Computed values

r2SCAN meta-GGA gives tetragonal AuLa₂LiO₂Se₂ in P4̄m2, no. 115 a cell volume per atom of 19 Å³ per atom.

MACE-MPA-0 (machine-learned potential) gives trigonal Al₄In₂P₃Sb₃ in P3m1, no. 156 (-3% isotropic strain within the (112̄0) plane) (remark: without LO-TO splitting) a highest phonon wavenumber at q = 0 (without LO–TO splitting) of 430 cm^-1.

HLE16 predicts that monoclinic S₅SeSn₂Ti in Cm, no. 8 (remark: doubtful) has a harmonic mean of the directional hole effective masses of 0.570 m_0.

mBEEF predicts that rhombohedral CGeTa₂ in R3m, no. 160 has an enthalpy of formation of -0.5 eV/atom.

r2SCAN meta-GGA predicts that hexagonal Ir₃LaRh₂ in P6/mmm, no. 191 has an electronic DOS in a window of about ±0.2 eV centered on the Fermi energy of 1.150 states/eV per atom, a ħω_p (directional average) of 5.223 eV, an intraband plasma frequency ωp (E ∥ ab) of 5.002 eV, a c-axis Drude plasma frequency of 5.639 eV, a (ρλ)_avg over directions of 7.927 10⁻¹⁶ Ω m² and a ρλ figure of merit for basal-plane transport of 8.906 10⁻¹⁶ Ω m².

DFT-LDA predicts that hexagonal N₄Ta₃W in P6̄m2, no. 187 has an electronic DOS in a window of about ±0.4 eV centered on the Fermi energy of 0.303 states/eV per atom.

BEEF-vdW predicts that orthorhombic NTiW in Imma, no. 74 has an electronic DOS in a window of about ±0.2 eV centered on the Fermi energy of 0.526 states/eV per atom.

MS-B86bl predicts that trigonal Ge₃Si₂Zr in P3m1, no. 156 (remark: doubtful: the cell isn't fully relaxed) has an enthalpy of formation of 0.2 eV/atom.

rSCAN predicts that tetragonal In₂Mn in P4/mmm, no. 123 has a magnetic moment per atom of 1.1 Bohr magnetons per atom.

r2SCAN meta-GGA gives orthorhombic Ag₂AlSr₂ in Immm, no. 71 a cell volume per atom of 27 Å³ per atom.

HSE06 hybrid DFT gives monoclinic O₄SbSc in C2/m, no. 12 a density ρ of 4.685 g/cc, an average nearest-neighbor distance of 1.937 Å, a unit cell dimension a of 13.02 Å, a unit-cell edge length b of 3.911 Å, a unit cell dimension c of 6.730 Å and a lattice parameter β (conventional cell) of 107.4 degrees.

rVV10 predicts that SnS2 in R-3m (+0.8% biaxial strain in the (0001) plane) has a strain energy of 1.222 meV atom⁻¹ and an average in-plane stress (σxx + σyy)/2 (tensile > 0) of 1.023 GPa.

AM05+SOC predicts that cubic AlCuMoNi in F4̄3m, no. 216 (in the unit cell of TiNiCuAl) has a magnetic moment per atom of 0.1 Bohr magnetons per atom.

GAM predicts that tetragonal NiRh₂Ti in P4/mmm, no. 123 has an electronic DOS in a window of about ±0.2 eV centered on the Fermi energy of 1.147 states/eV per atom and a mean Fermi speed of 2.772 10⁵ m/s.

rVV10 gives monoclinic Br₆ThZn in C2/m, no. 12 an enthalpy of formation of -1.6 eV/atom.

DFT-LDA gives MgZnTe2 in P-4m2 (-1.5% biaxial strain in the (001) plane) a cell volume per atom of 30 Å³ per atom.

r2SCAN+D3(BJ) predicts that orthorhombic ordered Mg₀.₅Zn₀.₅Se in Pna2₁, no. 33 has a calculated band gap of 2.7 eV.

PET-OMat-S (machine-learned potential) predicts that NbW3TiC5 in P3m1 has a lowest Γ-point phonon frequency excluding acoustic modes (imaginary reported as negative) of 74.38 cm^-1.

r2SCAN meta-GGA predicts that rhombohedral magnesium nitride (Mg₃N₂) in R3̄c, no. 167 (+0.5% strain applied along the [0001] axis) (remark: without LO-TO splitting) has a highest phonon wavenumber at q = 0 (without LO–TO splitting) of 570 cm^-1.

PET-OMat-S (machine-learned potential) gives orthorhombic CoP₄Ru₃Y₂ in C222, no. 21 (+2% isotropic strain within the (001) plane) a cell volume per atom of 16 Å³ per atom.

DFT (PBEsol) gives tetragonal O₉Pb₃Ti₂Zr in P4mm, no. 99 (remark: doubtful: it relaxed to a cell whose proportions differ from the given one's by over 8%) an elastic constant C13 of 85.54 GPa, an elastic constant C33 of 84.38 GPa, an elastic constant C44 of 33.06 GPa, a Poisson's ratio (Hill) of 0.317, a longitudinal sound speed in the polycrystalline material of 4.463 km s⁻¹ and a transverse acoustic velocity vT in polycrystalline form of 2.310 km s⁻¹.

HSE06 hybrid DFT predicts that orthorhombic MoNb₂TaW₂ in Amm2, no. 38 has a calculated band gap of 0.0 eV.

TPSS gives tetragonal HfLaMg₆ in P4/mmm, no. 123 a cell volume per atom of 24 Å³ per atom.

r2SCAN meta-GGA predicts that hexagonal scandium antimonide (ScSb) in P6₃/mmc, no. 194 (at 0.5 GPa) has a ρλ figure of merit for basal-plane transport of 49.78 10⁻¹⁶ Ω m² and a c-axis resistivity–mean free path product of 72.75 10⁻¹⁶ Ω m².

PET-OMat-S (machine-learned potential) predicts that monoclinic ordered Pt₃Si₀.₅Ge₁.₅ in C2/m, no. 12 has a transverse acoustic velocity vT in polycrystalline form of 1.934 km s⁻¹ and a Debye temperature ΘD from the average sound velocity of 256.0 K.

HSE06 hybrid DFT predicts that tetragonal CLa₂NiZn in P4/mmm, no. 123 has an elastic constant C44 of 32.86 GPa, a Poisson's ratio (Hill) of 0.318, a longitudinal sound speed in the polycrystalline material of 4.436 km s⁻¹, a transverse acoustic velocity vT in polycrystalline form of 2.290 km s⁻¹ and a Debye temperature ΘD from the average sound velocity of 275.9 K.

LAK predicts that tetragonal zinc silicate (Zn₂SiO₄) in I4̄2m, no. 121 (remark: doubtful: it includes the strain energy of another functional's geometry) has an enthalpy of formation of -2.3 eV/atom. As measured, Zn2SiO4 (R-3) has a formation enthalpy of -1636.7 kJ/mol (298 K).

DFT (PBEsol) predicts that rhombohedral Hg₂Mg₂Se₃Te in R3m, no. 160 (+1% isotropic strain within the (112̄0) plane) has a strain energy of 1.205 meV atom⁻¹ and an average in-plane stress (σxx + σyy)/2 (tensile > 0) of 0.675 GPa.

DFT (PBEsol) predicts that tetragonal AsBaHMg in P4/nmm, no. 129 (remark: without LO-TO splitting) has a highest phonon wavenumber at q = 0 (without LO–TO splitting) of 807 cm^-1.

PET-OMat-S (machine-learned potential) predicts that tetragonal CoGaPdTi in I4̄m2, no. 119 (at 4 GPa) has a lowest Γ-point phonon frequency excluding acoustic modes (imaginary reported as negative) of 135.4 cm^-1.

r2SCAN meta-GGA gives double perovskite Ba₂NbO₆Sc in Fm3̄m, no. 225 a cell volume per atom of 14 Å³ per atom.

DFT (PBEsol) gives trigonal HfRu₃TaTi in P3m1, no. 156 an elastic constant C33 of 358.1 GPa, an elastic constant C44 of 100.0 GPa, a ħω_p (directional average) of 4.321 eV, an intraband plasma frequency ωp (E ∥ ab) of 4.179 eV, a c-axis Drude plasma frequency of 4.590 eV and a (ρλ)_avg over directions of 13.23 10⁻¹⁶ Ω m².